Calculated properties

formula	system	method	remark	result
hydrogenated amorphous silicon carbonitride (SiCN:H) with 39% H (modelled as Si36N22C28H54)	reaction Si-N + NH3 → Si-NH2 + H-N of one molecule with one Si-N bond, at one 1.77 Å bond picked for a low transition state, with the attacked Si bonded to 2 N and 2 C, and the leaving N to 1 H and 2 Si at angles of 116° and 118° to the bond	PBE0-D3(BJ) on r2SCAN+rVV10 geometries	the glass is a bond-switching model	theoretical HOMO–LUMO gap at Γ of the initial molecule-free cell 5.49 eV; theoretical Eg(Γ) of the cell in the reactant complex 5.46 eV; theoretical Eg (Γ point, TS) 5.46 eV; theoretical zone-center band gap of the reacted supercell 5.45 eV
amorphous SiO2 network	reaction Si-O + H2 → Si-H + H-O of one molecule with one Si-O bond, attack at the Si of one SiO4 unit, 1.64 Å bond picked for low final-state energy, leaving O shared by 2 Si with a bridging angle of 157°	PBE0-D3(BJ) on r2SCAN+rVV10 geometries	a learned potential made the glass	theoretical HOMO–LUMO gap at Γ of the initial molecule-free cell 8.25 eV; theoretical Eg(Γ) of the cell in the reactant complex 8.27 eV; theoretical Eg (Γ point, TS) 7.67 eV; theoretical zone-center band gap of the reacted supercell 8.11 eV
organosilicate glass (SiCOH) with CH3/Si = 2/3 (Si27C18O45H54 model)	reaction Si-CH3 + HCl → Si-Cl + CH4 of one molecule with one Si-CH3 bond, one site picked for a low-lying product, d(Si–C) = 1.85 Å, attacked Si bound to 3 O + 1 C, leaving C to 3 H + 1 Si, ∠Si–C–X = 111°, 111°, 111°	r2SCAN+rVV10	the glass is a bond-switching model	theoretical HOMO–LUMO gap at Γ of the initial molecule-free cell 6.23 eV; theoretical Eg(Γ) of the cell in the reactant complex 6.26 eV; theoretical Eg (Γ point, TS) 3.99 eV; theoretical zone-center band gap of the reacted supercell 6.29 eV
a-SiC:H with 42 at.% H (modeled as Si40C44H60)	reaction Si-C + H2 → Si-H + H-C of one molecule with one Si-C bond, at one 1.97 Å bond picked for a low transition state, with the attacked Si bonded to 3 C and 1 Si, and the leaving C to 2 H and 2 Si at angles of 103°, 110° and 130° to the bond	r2SCAN+rVV10	the glass is a bond-switching model	theoretical HOMO–LUMO gap at Γ of the initial molecule-free cell 3.16 eV; theoretical Eg(Γ) of the cell in the reactant complex 3.14 eV; theoretical Eg (Γ point, TS) 2.79 eV; theoretical zone-center band gap of the reacted supercell 3.20 eV
amorphous HfO2 network	reaction Hf-O + HCl → Hf-Cl + H-O of one molecule with one Hf-O bond, one 1.92 Å bond screened for low saddle-point and product energies, nearest neighbours 7 O for the attacked Hf and 2 Hf for the leaving O, whose bond angle is 113°	PBE0-D3(BJ) on r2SCAN+rVV10 geometries	a learned potential made the glass; the molecule falls apart with no barrier; the attacked bond doesn't fully break	theoretical zone-center band gap of the reacted supercell 6.13 eV